crystal, symmetry, functional, remark, top optical phonon [cm-1]
TiMo3S2Se6, "P3m1, trigonal", r²SCAN+D3(BJ), without LO-TO splitting, 431
Ba3HgN2O, "P4/mmm, tetragonal", HSE06 hybrid DFT, without LO-TO splitting, 586